Formula; Space group; Theory; Lowest optical phonon at the zone centre (negative if imaginary) [cm⁻¹]
V₇Ti₅; P3̄m1; MEAM (force field); 108.9
BaMgO2; Pnma; SevenNet-0 (machine-learned potential); 34.02
Zn₃Au₃Ti; R3̄; PBEsol; 47.58
ZnAu₂Ni; P4mm; PET-OMat-S (machine-learned potential); 63.52
ordered Cd₀.₂Zn₀.₈Te; Cm; PBEsol; 36.96
Hf2As; P-62m; PET-OMAD-S (machine-learned potential); 61.08
Fe₈Mn; I4/mmm; PBEsol; 152.9
Au₃Pd₄Ti₄; I4/mmm; PET-OMat-S (machine-learned potential); 44.76
K₂FrAs; Fm3̄m; PET-MAD-S 1.6 (machine-learned potential); 43.14
ZnRh₂Nb; I4/mmm; PBEsol; 153.5
HgCd₄S₄Se; Imm2; PBEsol; 23.77
AlCo₂Zr₂; P4/mbm; PET-OMat-S (machine-learned potential); 88.48
H₃CdSI₃; P1; rVV10; 25.66
HfRuSi; Pnma; PET-OMAD-S (machine-learned potential); 88.28
SnCd₂O₄; C2/m; MACE-MPA-0 (machine-learned potential); 68.51
HfCrAl4; Pmma; PBEsol; 60.55
Cu₈CaAs₄; I4/m; PBEsol; 63.11
Pt₂CoFe; Cm; PBEsol; 89.77
GaRuV; I4mm; PET-OMat-S (machine-learned potential); 180.7
FeVTa₂; Fm3̄m; MACE-MPA-0 (machine-learned potential); 138.9
Ga₃Zn₆Sr₂; P6̄2m; MACE-MPA-0 (machine-learned potential); 55.83
Sr2AuCu; P21/m; PBEsol; 47.63
ScNaCs₂H₆; Fm3̄m; PET-MAD-S 1.6 (machine-learned potential); 83.34
CdFrP; P4/nmm; PET-MAD-S 1.6+D3(BJ) (machine-learned potential); 44.12